* one H atom captured in an O vacancy in a-InGaZnO_x (In:Ga:Zn = 1:2:1): HSE06 (relaxed in HSE06) (remark: a learned potential made the glass; not checked against measurements; in r2SCAN it would probably ionise first at some sites) inter-site standard deviation of the lowest single-step barrier, metal-bound H to hydroxyl, charge +1 0.29 eV, SD over sites of the lowest one-hop barrier, H moving among the metal atoms, q = +1 0.45 eV
* Ti5Si3 (space group P63/mcm), W migration by the interstitial mechanism: DFT-r2SCAN (remark: not checked against measurements) migration energy along [001] 0.90 eV, activation energy for migration in three dimensions 2.90 eV, solution energy at the highest saddle point, relative to bulk W 4.05 eV, energy of the true interstitial relative to the lowest-energy configuration, in which it occupies a host site 0.31 eV, interstitial migration energy E_m along a path that never takes a substitutional site 0.59 eV
* Ru (0001), bare, reaction C5HF6O2* + H2O → Hhfac + OH* at a full inhibitor layer of hexafluoroacetylacetone (enol) (bound by Hhfac → C5HO2F6* + ½ H2; 2.5 per nm²), 10 Pa gas pressure, 1.57 nm² cell: transition-state theory on rev-vdW-DF2//r²SCAN+rVV10 (remark: r2SCAN+rVV10 missed its lab check on layers' densities and losses; includes a rearrangement of the surface; the loss may only thin the layer) log10 of the net turnover frequency in s⁻¹ at 150 °C, neglecting competing reactions -3.2, log10 of the net turnover frequency in s⁻¹ at 250 °C, neglecting competing reactions -1.2, log10 of the net turnover frequency in s⁻¹ at 350 °C, neglecting competing reactions -0.6, log10 of the net turnover frequency in s⁻¹ at 450 °C, neglecting competing reactions -0.5
* MgCp2 adsorbed on fluorinated monoclinic ZrO2(-111), with 18.0 F per nm², molecular adsorption, coverage 0.75 nm⁻²: r²SCAN+rVV10 (remark: partly dissociated, with a bond stretched by over 18%; the surface is metastable, as it has a lower form; a bond of the surface opens) shortest bond length between an C atom of the adsorbate and an Zr atom of the surface 2.43 angstrom, shortest bond length between an Mg atom of the adsorbate and an F atom of the surface 1.96 angstrom, largest Δd(Mg-C) on adsorption 1.730 angstrom, largest-magnitude change in C-C bond length on adsorption (signed) -0.043 angstrom, largest Δd(C-H) on adsorption 0.010 angstrom
* pristine C54 TiSi2(001), B atom (in B2H6; bonded to 4 H, and to Ti of the surface) of reacted B2H6 (rearranged), adsorbate coverage of 0.64 per nm²: r²SCAN ΔSCF on r²SCAN+rVV10 geometries (remark: its lab check passed, but had no case like this; the thin slab distorts; the surface is metastable, as it has a lower form; other products may be lower) BE(B 1s) relative to the Fermi edge with single-line experimental calibration 189.05 eV
* amorphous Al2O3 with 7.2 OH per nm², MoF6 adsorbed on a full inhibitor layer of (dimethylamino)trimethylsilane (bound by SiMe3(NMe2) + H* → SiC3H9* + C2H7N; 2.7 per nm²), less one molecule per cell,, 1.11 nm² cell: transition-state theory on r²SCAN+rVV10 (remark: not checked against measurements; one patch of a glass that a learned potential made; the slab has a lower form; with estimated vibrations) activation energy for molecular desorption from the Arrhenius equation at 400 °C 1.00 eV, log10 A (s⁻¹), molecular desorption, 400 °C 17.8, log10 of the rate constant for non-dissociative desorption in s⁻¹ at 250 °C 8.2, log10 of the rate constant for non-dissociative desorption in s⁻¹ at 400 °C 10.3, log10 of the rate constant for non-dissociative desorption in s⁻¹ at 550 °C 11.7
* amorphous phase of In-Ga-Zn-O with 1:4:1 cation stoichiometry, O atom (bonded to 3 Ga; 2.60 Å from the defect) at interstitial H (charge -1; as H on metal; nearest metals Ga at 1.5 Å, Zn at 1.7 Å, Ga at 2.9 Å, Ga at 3.3 Å and Ga at 3.4 Å): DFT-r2SCAN (remark: such values missed their lab check; a learned potential made the glass; usually not the lowest form at this charge) electric quadrupole coupling constant C_Q of the O-17 nucleus 5.87 MHz, asymmetry parameter η of the electric field gradient tensor 0.42
* NiAl (nickel monoaluminide) (space group Pm-3m), Ag diffusion by exchange with a vacancy, substituting for Ni, as a complex with a vacant Ni site: RPBE on r²SCAN geometries (remark: not checked against measurements; an upper bound; activation energies built on it missed their lab check) activation energy for migration in three dimensions 2.40 eV, highest saddle-point energy for solute jumps, relative to the most stable solute–vacancy pair 1.77 eV
* pair of neutral Co and Sb atoms in vacuum, lowest state found, φ defined by V(r) = (Z_1Z_2e²/4πε_0r)φ(r): scalar-relativistic r²SCAN (remark: not checked against measurements) screening function φ(0.7 Å) 0.0227, screening function φ(0.8 Å) 0.0159, screening function φ(0.9 Å) 0.0113
* 4H-silicon carbide, As_Si–V_C, hexagonal-site C plus hexagonal-site Si, spin moment 0 μB at q = +1, 1 μB at q = 0: DD-r²SCAN ΔQ in the one-dimensional configuration coordinate diagram (+1/0) 1.88 amu^½ Å, maximum atomic displacement between charge states +1 and 0 0.21 angstrom
* orthorhombic Hf0.5Zr0.5O2(100) on amorphous SiO2, Hf atom (bonded to 7 O at 1.94 to 2.53 Å and 1 H at 2.01 Å; bonded to the added H; 1.5 Å into the orthorhombic Hf0.5Zr0.5O2 from the interface) at interstitial H (charge -1; 3.4 Å into the orthorhombic Hf0.5Zr0.5O2 from the interface) in a stack: r²SCAN ΔSCF on HSE06 geometries (remark: atoms' shifts narrowly missed their lab check; one small model of the interface; the alloy is an ordered stand-in; the frozen core made Hf's shifts 21% too large in test molecules) core-level Hf 4f binding-energy shift (relative to the mean line inside the orthorhombic Hf0.5Zr0.5O2 without the defect) -0.51 eV
* amorphous InGaZnO4 with a low mass density of 5.53 g cm⁻³, O atom (bonded to 1 In and 3 Zn; 3.23 Å from the defect) at interstitial H (charge -1; as H on metal; nearest metals Zn at 1.7 Å, Zn at 1.7 Å, Ga at 3.3 Å, Zn at 3.5 Å and In at 3.7 Å): LAK on r²SCAN geometries (remark: such values missed their lab check; a learned potential made the glass; usually not the lowest form at this charge) electric quadrupole coupling constant C_Q of the O-17 nucleus 2.24 MHz
* P21/c monoclinic ZrO2 with cation-site Sc (6.25%) and anion-site F (3.12%), σ = 0, single SQS configuration, Zr30Sc2O62F2: DFT-r2SCAN (remark: not checked against measurements) mean electronic dielectric constant 4.77
* a shorted capacitor of wurtzite AlN (0001) between Pd(110) electrodes, 8 cation planes thick, fcc Pd strained to fit the film, abrupt single-domain model: r²SCAN+rVV10 (remark: the same calculation in HSE06 missed its lab check) electron barrier Φ_e at the interface with negative bound polarization charge 3.81 eV, Φ_n (P pointing toward the interface) 2.95 eV, hole Schottky barrier height with polarization pointing away from the interface 1.09 eV, hole injection barrier at the electrode to which the polarization points 1.95 eV
* GaP (space group F-43m), antiphase boundary on (110), after sliding sideways from the ideal structure, under 2% compressive biaxial strain in the plane, repeated every 30 Å: HSE06 on r²SCAN geometries (remark: not checked against measurements) calculated decrease in band gap 0.320 eV, valence band maximum relative to that of the perfect crystal 0.261 eV, ΔE_c relative to the perfect crystal (positive = higher in energy) -0.059 eV, calculated band gap of the unfaulted crystal 1.888 eV
* e + NbI → Nb+ + I- + e (ion-pair production, gas phase): CCSD(T)//ωB97X-D3(BJ) (remark: not checked against measurements; an atom's spin-orbit lowering may be too small) thermodynamic threshold energy at 0 K 6.98 eV
* α-cristobalite SiO2(101) with a single-silanol density of 4.9 nm⁻², band of the Si-O stretch of O bonded to Hf and Si (one mode per cell) at the reacting site after the step O-H* + Hf(OMe)4 → O-Hf(OMe)3* + MeOH, computational cell 1.6 nm² in area: DFT-PBEsol (remark: the product may have lower forms) average bond length for the stretching mode 1.614 angstrom
* gas-phase dissociative ionization e⁻ + SiH(OEt)3 → SiH(OEt)2⁺ + OEt + 2 e⁻: ωB97M-V//ωB97X-D3(BJ) (remark: not checked against measurements; a structure keeps a stray imaginary mode) thermodynamic threshold energy at 0 K 11.26 eV
* gaseous Mg(OH)(OEt), name: ethoxo(hydroxo)magnesium: binary-encounter-Bethe (BEB) theory on Hartree-Fock orbitals with an ωB97M-V threshold (remark: not checked against measurements) maximum total electron-impact ionization cross section 11.7 Å², electron energy at the ionization cross section maximum 78 eV
* an isolated pair of neutral As and Ba atoms, lowest electronic state found, the interaction energy over the bare nuclei's repulsion: scalar-relativistic r²SCAN (remark: not checked against measurements) screening function φ(0.7 Å) 0.0233, screening function φ(0.8 Å) 0.0161, screening function φ(0.9 Å) 0.0113, screening function φ(1 Å) 0.00819, screening function φ(1.1 Å) 0.00605, screening function φ(1.2 Å) 0.00450
* surface-bound SiClI3 on (10-11)-oriented hexagonal MoSi2 with silicon termination: rev-vdW-DF2 (remark: this method missed its lab check on binding energies) adsorption free energy in the harmonic approximation at 200 °C and 10 Pa 0.64 eV, adsorption free energy in the harmonic approximation at 300 °C and 10 Pa 0.91 eV, adsorption free energy in the harmonic approximation at 400 °C and 10 Pa 1.18 eV
* amorphous phase of In-Ga-Zn-O with 2:1:2 cation stoichiometry, Zn atom (bonded to 5 O; to 6 O without the defect; 2.81 Å from the defect) at interstitial H (charge +1; as a hydroxyl; nearest metals In at 2.5 Å, In at 2.7 Å, In at 2.8 Å, Zn at 2.8 Å and In at 2.9 Å): DFT-r2SCAN (remark: such values missed their lab check; a learned potential made the glass; includes a lasting rearrangement of the glass) zinc-67 quadrupolar coupling C_Q -31.2 MHz, asymmetry parameter η of the electric field gradient tensor 0.81
* bare (0001)-oriented cobalt surface, Cl atom (in Cl3Mo; bonded to Mo, and to Co of the surface; one of 2 alike) of the adsorbed product of the step MoCl4* → MoCl3* + Cl* (earlier: MoCl5 dissociates at its bond to Cl), adsorbate coverage of 1.19 per nm²: PBEsol ΔSCF on r²SCAN+rVV10 geometries (remark: not checked against measurements; the product may have lower forms) Cl 2p3/2 binding energy plus the adsorbate-free surface's work function minus the 2p3/2 binding energy of Cl bonded to H in gaseous HCl -3.67 eV
* H/Cu(111) with 1.5 H atoms nm⁻² adsorbed on the originally clean surface, reaction H(g) → H(surface), periodic surface cell, 0.66 nm² in area: rev-vdW-DF2//r²SCAN+rVV10 (remark: r2SCAN+rVV10 missed its lab check) mean energy of reaction for building up this coverage from zero -2.63 eV
* amorphous Al2O3 on an amorphous InGaZn4O7 substrate, Al atom (bonded to 6 O at 1.81 to 2.02 Å; 2.1 Å into the amorphous Al2O3 from the interface) in a stack: DFT-HSE06 (remark: one small model of the interface) q_Al (IAO, ground state) 1.20 e
* hydroxylated monoclinic HfO2(-111), with 2.3 terminal OH and 2.3 bridging OH per nm², O atom (bonded to H and P; donating an H bond to O; O-P 1.55 Å) of intact adsorbed BuPO3H2, coverage 0.76 per nm²: r²SCAN ΔSCF on r²SCAN+rVV10 geometries (remark: its lab check passed, but had no case like this; at best metastable, as a reacted form is lower) O 1s binding energy (referenced to the vacuum level of the adsorbate-free surface, calibrated to one measured line) 537.38 eV, O 1s chemical shift referenced to the substrate's own O 1s line 2.18 eV, O 1s core-level shift excluding final-state screening, relative to the same line of the substrate 0.60 eV, O 1s final-state shift vs. the substrate line 1.58 eV
* amorphous-phase Zr2Al2O7, reaction Al-O + NH3 → Al-NH2 + H-O of one molecule with one Al-O bond, at one 1.85 Å bond picked for a low transition state, with the attacked Al bonded to 5 O, and the leaving O to 1 Al and 3 Zr at angles of 91°, 101° and 110° to the bond, at the transition state: r²SCAN+rVV10 (remark: a learned potential made the glass; other bonds change too; the attacked bond doesn't fully break) imaginary vibrational frequency with the remaining glass atoms frozen 422 cm-1, r(Al_attacked–O_leaving) 1.98 angstrom, distance between the attacked Al and the N of the molecule 2.07 angstrom, internuclear distance r from the transferred H to the N of the attacking molecule 1.49 angstrom, distance between the leaving O and the transferred H 1.10 angstrom
* Pt2Mo-type VNi2 (space group Immm): RPBE (remark: not checked against measurements) square of the intraband plasma energy along the a axis 41.2 eV², (ħω_p,b)² 26.0 eV², square of the intraband plasma energy along the c axis 9.62 eV²
* the aqueous equilibrium [Y(HO2)(H2O)6]²⁺ + HO2⁻ ⇌ [Y(HO2)2(H2O)5]⁺ + H2O, ligand, in any protonation state: peroxide: r²SCAN-D4/SMD//B3LYP-D4 with no outer waters (remark: the same calculation in ωB97M-V/SMD missed its lab check; the method's mean absolute error on like measurements is 8.8 log units) base-10 logarithm of the binding constant K at 25 °C 10.9
* gas-phase protonolysis TS for TaF5 + HI → TaF4I + HF, via the spin-singlet route: ωB97X-D3(BJ) Ta-F distance (breaking bond) 2.06 angstrom, Ta–F Mayer BO (bond being broken) 0.59, H-I distance (breaking bond) 1.82 angstrom, H–I Mayer BO (bond being broken) 0.60, r(Ta–I) for the bond being formed 2.91 angstrom, Mayer bond order between the bond-forming Ta and I atoms 0.55
* YRh5 (space group P6/mmm): RPBE (remark: not checked against measurements; the phonons aren't converged; the lattice has imaginary phonons at 295 K in one or more functionals) product of bulk resistivity and electron mean free path for current along a, with constant mean free path 8.75 ×10⁻¹⁶ Ω m², ρ₀λ product along c (constant mean free path approximation) 5.69 ×10⁻¹⁶ Ω m², orientation-averaged ρ₀λ figure of merit in the constant-mean-free-path approximation 7.42 ×10⁻¹⁶ Ω m²
* clean (100)-oriented TiN surface, reaction [C4H9S]* + Mo(cht)(CO)3 → [C4H9S]Mo(cht)(CO)2* + CO (Mo(cht)(CO)3 = tricarbonyl(cycloheptatriene)molybdenum) at a full inhibitor layer of butanethiol (bound by BuSH → C4H9S* + ½ H2; 5.6 per nm²), less one molecule per cell,, 10 Pa gas pressure, 1.78 nm² cell: transition-state theory on optB88-vdW//r²SCAN+rVV10 (remark: not checked against measurements; a higher saddle may lie on the way; a spectator ligand has slipped on or left its metal; from a constrained structure, not a true saddle; the reference layer relaxed to a lower form; the true top may be higher; with estimated vibrations) log10 of the net turnover frequency in s⁻¹ at 150 °C, neglecting competing reactions -31.2, log10 of the net turnover frequency in s⁻¹ at 250 °C, neglecting competing reactions -25.9, log10 of the net turnover frequency in s⁻¹ at 350 °C, neglecting competing reactions -22.2